First-principles data

Gd₃InO(221) surface in Pm3̄m, no. 221
functional: r2SCAN
electron work function: 3.19 eV

spinel ZnGa2O4 in Fd-3m
functional: QSGW
minimum direct band gap (QSGW): 6.53 eV

Li₂FeSiO₄ in Pmn2₁, no. 31
functional: HSE06
calculated band gap: 3.69 eV

Ba₂Fe₆O₁₁ in Pnnm, no. 58, Li interstitial (Liᵢ)
functional: r2SCAN+U
Li–host binding energy for a single guest atom: 1.39 eV
single-Li insertion potential: 1.39 V
ΔV_rel(Li_i): 6.1 Å³
change in total magnetic moment of the cell on adding one Li atom: 1 μB